Calculated properties

Within r2SCAN with a full core hole, an O atom (neighbours Ga at 1.90 Å (which has 4 O), Ga at 1.92 Å (4 O), In at 2.08 Å (4 O); 2.44 Å from the defect) at an O vacancy (charge 0; the missing O was bonded to 3 Ga; nearest metals Ga at 1.4 Å, Ga at 1.7 Å, Ga at 2.0 Å, Ga at 3.3 Å and Ga at 3.7 Å) in amorphous In-Ga-Zn oxide (In:Ga:Zn = 1:4:1) (1 eV broadening, energy scale calibrated to ZnO's measured peak) (remark: such values missed their lab check; a learned potential made the glass; includes a lasting rearrangement of the glass) is found to have an O K-edge absorption onset at a cross section of 0.25 Mb of 532.49 eV, a center of mass of the O K-edge XAS spectrum between 528 and 548 eV of 538.41 eV, a location of the 1st of 4 maxima in the O K-edge absorption cross-section of 533.8 eV, an energy of the 2nd of 4 peaks in the O K-edge XANES of 535.5 eV, a hν at O K-edge XAS peak 3 of 4 of 537.3 eV and an O K-edge XAS peak position (4th of 4 peaks) of 544.5 eV.
Within r2SCAN ΔSCF on r2SCAN+rVV10 geometries, a surface Ru atom (bonded to O and 9 Ru, and to S of the adsorbate; 1.1 Å below the adsorbate-free surface's top heavy atom; one of 2 alike) beside intact adsorbed SO2 on Ru(0001)-(2×2) with 0.25 ML of O in hcp sites (coverage 0.99 × 10¹⁴ cm⁻²) is found to have a Ru 3d5/2 core-level binding energy (CLBE, Fermi-level reference, aligned to one measured peak) of 280.03 eV, a Ru 3d5/2 core-level shift with respect to the substrate line of 0.04 eV, a Ru 3d5/2 initial-state shift vs. the substrate line of 0.01 eV and a Ru 3d5/2 XPS shift due to final-state effects, measured from the substrate's own peak of 0.03 eV.
gas-phase ligand exchange between SiHCl(CH3)2 and AlH3 to form SiH2ClCH3 and AlH2(CH3) was studied in transition-state theory with Eckart tunneling on ωB97M-V//ωB97X-D3(BJ) (remark: not checked against measurements), where its log₁₀ of the second-order rate constant (cm³ molecule⁻¹ s⁻¹) in the infinite-pressure limit at 100 °C equals -26.2, its log₁₀ of the second-order rate constant (cm³ molecule⁻¹ s⁻¹) in the infinite-pressure limit at 200 °C equals -23.6, its log₁₀ of the second-order rate constant (cm³ molecule⁻¹ s⁻¹) in the infinite-pressure limit at 300 °C equals -22.0 and its log₁₀ of the second-order rate constant (cm³ molecule⁻¹ s⁻¹) in the infinite-pressure limit at 400 °C equals -20.8.
Within DFT-r2SCAN, S on N's site with added H near the interface of SiO2 on the polar faces of GaN (distance from interface 1 3.9 Å, within GaN, (0001) Ga-face in contact with SiO2) (remark: one site in one model; this method missed its lab check) is found to have a bond length N-H (q = +2) of 1.014 Å, an ω_e of the N-H stretch, charge state +2 of 3481 cm⁻¹, a N-H stretch wavenumber with anharmonic correction, charge +2 of 3320 cm⁻¹, a harmonic N–deuterium stretch wavenumber, q = +2 of 2544 cm⁻¹ and an anharmonic fundamental N–²H stretch wavenumber, charge state +2 of 2457 cm⁻¹.
Within rev-vdW-DF2 with HSE06 band edges, ruthenium incorporated on the gallium sublattice (Ru_Ga) in tetragonal ordered Ga0.5Al0.5Sb (space group #115) (ordered compound, μ_i set to the pure elements) (remark: not checked against measurements) is found to have a defect formation energy with E_F halfway between the VBM and CBM of 2.27 eV and an equilibrium charge state for a mid-gap Fermi level of 1 e.
A Ga atom (bonded to 5 O; 3.83 Å from the defect) at an O vacancy holding one H (charge +1; as H on metal; the missing O was bonded to 2 In and 2 Ga; nearest metals In at 2.1 Å, Ga at 2.2 Å, Ga at 2.4 Å, In at 2.5 Å and Zn at 2.9 Å) in amorphous In-Ga-Zn oxide (In:Ga:Zn = 2:3:1) was studied in LAK on r2SCAN geometries (remark: such values missed their lab check; a learned potential made the glass), where its gallium-71 quadrupolar coupling C_Q equals 20.3 MHz.
Ta self-diffusion along the Σ7 (321)[-111] symmetric tilt grain boundary in bcc Ta was studied in DFT-PBEsol (remark: the same calculation in r2SCAN missed its lab check; metastable, as the host can rebuild around the defect), where its total activation energy for diffusion along [-111] equals 2.12 eV.
The reaction F* + H* → HF(g) (recombinative desorption) at neighbouring atoms of two dimers in one row (Si-F and Ge-H) on otherwise pristine Si(001)(2×1) (slab area 2.36 nm² per cell) was studied in r2SCAN+rVV10 (remark: the reference surface relaxed to a lower form), where its ΔZPE‡ equals -0.09 eV and its zero-point energy correction to ΔE, products separated equals -0.04 eV.
Within HSE06 ΔSCF on r2SCAN geometries, O on N's site next to Sc on Ga's site in wurtzite GaN (space group P63mc) (charge +1, atom: O with 3 Ga at 2.01 to 2.03 Å and 1 Sc at 2.08 Å, part of the defect) (remark: such values missed their lab check) is found to have an O 1s core-level binding energy shift relative to substitutional O on the N site in charge state +1 of -0.05 eV.
The (111) surface of AlP (space group F-43m) (19.0 Å slab, with a stepped cut in a cell of 7.74 × 7.74 Å at 60°, on one of the slab's two faces, for the Al atom 1.44 Å below the outermost atom) was studied in DFT-r2SCAN (remark: may depend on the slab's thickness), where its QTAIM atomic charge equals 2.11 e and its shortest aluminum-phosphorus distance equals 2.402 Å.
Within harmonic transition-state theory on RPBE//rev-vdW-DF2, the reaction Al(CH3CH(CH2)CH3)3Cl* + ZrCpCl2* → Al(CH3CH(CH2)CH3)2Cl* + Zr(CH3CH(CH2)CH3)CpCl2* on Al-terminated D023-ZrAl3(110) is found to have a log10 of the forward rate constant in s⁻¹ at 200 °C, per site at unit coverages of -10.3, a log10 of the forward rate constant in s⁻¹ at 300 °C, per site at unit coverages of -6.5, a log10 of the forward rate constant in s⁻¹ at 400 °C, per site at unit coverages of -3.8 and a log10 of the site-normalized backward rate constant in s⁻¹ at unit coverages, 300 °C of 2.0.
interstitial O in amorphous In-Ga oxide (In:Ga = 2:1) (charge -2, as an oxide ion, with O bonded to Ga at 1.86 Å, In at 2.04 Å, In at 2.19 Å) was studied in DFT-r2SCAN (remark: a learned potential made the glass), where its highest harmonic vibrational frequency of the defect atoms (host fixed) equals 635 cm⁻¹ and its Bader charge q_Bader of that O equals -1.28 e.
Within binary-encounter-Bethe (BEB) theory on G0W0 levels//ωB97X-D3(BJ), gaseous ZnCl(OSiH3) (name: chloro(siloxo)zinc) (remark: this method missed its lab check) is found to have a maximum total ionisation cross section by electron impact of 11.5 Å².
Within DFT-r2SCAN, the 4H polytype of SiC (P6₃mc) in which titanium occupies 1.56% of the carbon sites (7.6×10²⁰ dopants per cm³) (charge-neutral periodic doping, quasicubic site bonded to 4 silicon atoms, cell fixed to the undoped r2SCAN lattice, dopant site symmetry m, no spin-orbit interaction) (remark: not checked against measurements) is found to have an E_V(doped) − E_V(undoped) with the host cores aligned of -0.084 eV, an unfolded spectral weight of the valence band maximum of 86 %, a fraction of the valence band edge state on titanium of 1.4 %, a doping-induced conduction band edge shift (aligned at the host cores) of 0.067 eV, a conduction-band-edge spectral weight after doping of 70 % and a Ti character of the CBM of 16 %.
The reaction ZrCl4 → ZrCl3* + Cl* (dissociative adsorption) on clean, OH-free siloxane surface of α-quartz SiO2(0001) (slab area 1.44 nm² per cell) was studied in HSE06-D3(BJ)//r2SCAN+rVV10 (remark: not checked against measurements; another bond may react more easily; may be largely strain), where its ΔE from reactants at infinite separation to product equals 3.29 eV.
Within DLPNO-CCSD(T)/CBS//B3LYP-D4 plus ωB97M-V/SMD solvation, the aqueous cleavage of the Si-Br bond of Si(SiH3)3-Br (a cluster model of silicon after a halogen's etch) by HF (1 further explicit water, etchant at 1 mol/L, associative path) (remark: this method missed its lab check; no saddle was found, so a constrained structure stands in for it; in ωB97M-V/SMD it lies below a neighboring minimum, so is no barrier from that side) is found to have a Gibbs free energy of TS2 (Si–Br bond cleavage) relative to the separated reactants at 25 °C of 43.1 kJ mol⁻¹.